Simulation summary

Within r²SCAN+SOC, NaPbAuS$_2$ (space group P2/c) is found to have a valence-band spin splitting Δ$_v$ of 0.00 meV, a valence-band spin-splitting coefficient α of 0.00 eV Å, a conduction-electron spin splitting of 0.00 meV and a spin-splitting strength α in the conduction band of 0.00 eV Å. Fr$_2$NaGa$_3$F$_{12}$ (space group R$\bar{3}$m) was studied in r²SCAN+SOC, where its valence-band spin splitting Δ$_v$ equals 0.00 meV, its valence-band spin-splitting coefficient α equals 0.00 eV Å, its conduction-electron spin splitting equals 0.00 meV and its spin-splitting strength α in the conduction band equals 0.00 eV Å. CaMg$_2$Al$_2$N$_4$ (space group Cm) was studied in r²SCAN+SOC, where its valence-band spin splitting Δ$_v$ equals 3 meV and its conduction-electron spin splitting equals 0.00 meV. CsPbF$_5$ (space group Imma) was studied in r²SCAN+SOC, where its valence-band spin splitting Δ$_v$ equals 0.00 meV, its valence-band spin-splitting coefficient α equals 0.00 eV Å, its conduction-electron spin splitting equals 0.00 meV and its spin-splitting strength α in the conduction band equals 0.00 eV Å. Within r²SCAN+SOC, Li2CuCl3 (space group Imm2) is found to have a valence-band spin splitting Δ$_v$ of 30 meV, a valence-band spin-splitting coefficient α of 0.34 eV Å and a conduction-electron spin splitting of 0.00 meV. CaCl$_2$ (space group Pbca) was studied in r²SCAN+SOC, where its valence-band spin splitting Δ$_v$ equals 0.00 meV, its valence-band spin-splitting coefficient α equals 0.00 eV Å, its conduction-electron spin splitting equals 0.00 meV and its spin-splitting strength α in the conduction band equals 0.00 eV Å. Within r²SCAN+SOC, perovskite-type RbNbO$_3$ (space group Amm2) is found to have a valence-band spin splitting Δ$_v$ of 0.00 meV and a conduction-electron spin splitting of 0.00 meV. CsNaThBr$_6$ (space group P$\bar{3}$1c) was studied in r²SCAN+SOC, where its valence-band spin splitting Δ$_v$ equals 0.00 meV, its valence-band spin-splitting coefficient α equals 0.00 eV Å, its conduction-electron spin splitting equals 0.00 meV and its spin-splitting strength α in the conduction band equals 0.00 eV Å.